{"compound": "NbV3Sb4O20", "space_group": "P2", "method": "r²SCAN+rVV10", "enthalpy of formation [eV per atom]": -1.9}
{"compound": "SrLaN2", "space_group": "C2/m", "system": "neutral nitrogen vacancy, N-rich", "method": "r²SCAN", "formation energy [eV]": 1.1}